Crystal, Space group, Case, Method, Remark, Result, measured
SrCd2Al3, P6/mmm, -, DFT-PBEsol, -, "ρλ perpendicular to the c-axis 11.21 10⁻¹⁶ Ω m²; bulk resistivity × MFP, c direction 10.91 10⁻¹⁶ Ω m²; Hill-averaged Poisson ratio 0.315; longitudinal sound speed in the polycrystalline material 4.189 km/s; aggregate shear-wave velocity VS 2.179 km/s; Debye temperature ΘD from the average sound velocity 259.0 K", -
Rb2KTcO4, "I-4, No. 82", -, MACE-MPA-0 (machine-learned potential), -, Voigt–Reuss–Hill shear modulus 7.93 GPa; VRH-averaged elastic modulus E 21.59 GPa; elastic constant C11 60.58 GPa; elastic constant C12 19.21 GPa; elastic constant C13 20.30 GPa; elastic constant C33 22.70 GPa, -
Fe5In, "P-3m1, No. 164", -, MS2, -, computed band-gap energy 0.00 eV, -
ZnS (zinc monosulfide), "P6_3mc, No. 186", at 10 GPa, DFT-r2SCAN, -, static dielectric constant ε0 7.6, ZnS (phase not stated) at ambient pressure: static permittivity 8.3 (bulk value)
Ti4Al3, "P6/mmm, No. 191", "+1.5% shear, axes [1-100] and [0001]", HISS, without LO-TO splitting, highest optical phonon frequency at Γ 509 1/cm, -
Sr2FeCuO6, "R-3, No. 148", using the Sr2FeAuO6 cell parameters, DFT-r2SCAN, doubtful; without LO-TO splitting, highest optical phonon frequency at Γ 544 1/cm, -
BaHCl, P4/nmm, -, DFT-r2SCAN, -, static dielectric constant ε0 8.6, -
MgSc2Zn, Fm-3m, -, BLYP, -, formation energy per atom -0.18 eV per atom, -
B3PAsSb, "P3m1, No. 156", -, sX-LDA, -, computed band-gap energy 0.74 eV, -
Ga3AlAs2Sb2, "P3m1, No. 156", -2% biaxial strain parallel to (11-20), optPBE-vdW, -, strain energy 7.456 meV per atom; direction-averaged in-plane stress σip (positive for tension) -2.218 GPa, -
TiNbAl, "P6_3/mmc, No. 194", "+2.4% shear, axes [11-20] and [1-100]", DFT-PBEsol, -, N(E) within ~0.2 eV of EF 0.467 states/eV per atom; strain energy 2.298 meV per atom; shear stress 1.885 GPa, -
Al5N2As3, "R3m, No. 160", -, DFT-r2SCAN, -, formation energy per atom -0.57 eV per atom, -